GeSi2N4 (Pm), C substituting for N (site 2 of 8), 6.25% C by WC => total spin magnetic moment of the cell 1 μ_B, maximum spin magnetic moment on a single atom 0.243 μ_B